DFT results

Task: estimate the DFT-r2SCAN result for orthorhombic CsThSnP$_3$ (Cmcm).
Answer: crystallographic density D$_x$ 4.90 g/cm3, E$_{hull}$ (compound itself excluded from the hull) 124 meV per atom and atomization energy per atom 4.12 eV/atom

Q: What does DFT-r2SCAN give for tetragonal SrRuH$_8$ (I4$_1$/acd)?
A: The crystallographic density D$_x$ is 3.53 g/cm3, the E$_{hull}$ (compound itself excluded from the hull) is 21 meV per atom and the atomization energy per atom is 2.97 eV/atom.

Task: estimate the r2SCAN+U result for brunogeierite (Fe$_2$GeO$_4$).
Answer: crystallographic density D$_x$ 5.50 g/cm3 and E$_{hull}$ (compound itself excluded from the hull) -43 meV per atom
In the lab, it shows a density of 5.51 g/cm³ (spinel, X-ray density, natural brunogeierite).

Q: What does DFT-r2SCAN give for tetragonal SrCa$_4$O$_5$ (I4/m)?
A: The crystallographic density D$_x$ is 3.76 g/cm3, the E$_{hull}$ (compound itself excluded from the hull) is 24 meV per atom and the atomization energy per atom is 5.58 eV/atom.

Q: What does r2SCAN+rVV10 give for hexagonal Zr$_6$AuSn$_2$ (P-62m)?
A: The crystallographic density D$_x$ is 8.15 g/cm3, the E$_{hull}$ (compound itself excluded from the hull) is 25 meV per atom, the atomization energy per atom is 5.71 eV/atom and the N(E$_F$) is 0.74 per eV per atom.

Task: estimate the r2SCAN+U result for tetragonal Ba$_6$Mg$_2$MnHfMo$_2$O$_{18}$ (I4/mmm).
Answer: crystallographic density D$_x$ 6.62 g/cm3 and E$_{hull}$ (compound itself excluded from the hull) 27 meV per atom

Task: estimate the DFT-PBEsol result for rhombohedral CsY$_3$Te$_4$ (R-3m).
Answer: crystallographic density D$_x$ 5.80 g/cm3 and N(E$_F$) 0.43 per eV per atom

Q: What does DFT-r2SCAN give for tetragonal Ta$_4$NbWRe$_4$ (I4/mmm)?
A: The crystallographic density D$_x$ is 17.74 g/cm3, the E$_{hull}$ (compound itself excluded from the hull) is 15 meV per atom, the atomization energy per atom is 8.04 eV/atom and the N(E$_F$) is 0.46 per eV per atom.

Task: estimate the DFT-r2SCAN result for Cd4Ni3O10 (P21/c).
Answer: crystallographic density D$_x$ 6.95 g/cm3, E$_{hull}$ (compound itself excluded from the hull) 116 meV per atom and atomization energy per atom 3.74 eV/atom

Q: What does DFT-r2SCAN give for monoclinic BeAl$_2$SiAs$_4$ (Pc)?
A: The crystallographic density D$_x$ is 3.89 g/cm3, the E$_{hull}$ (compound itself excluded from the hull) is 24 meV per atom and the atomization energy per atom is 3.82 eV/atom.

Q: What does DFT-PBEsol give for orthorhombic Y$_2$Ni$_2$In (Cmmm)?
A: The crystallographic density D$_x$ is 6.91 g/cm3, the E$_{hull}$ (compound itself excluded from the hull) is -29 meV per atom and the N(E$_F$) is 0.56 per eV per atom.

Task: estimate the DFT-r2SCAN result for tetragonal SiS$_4$ (P-4c2).
Answer: crystallographic density D$_x$ 1.33 g/cm3 and atomization energy per atom 3.62 eV/atom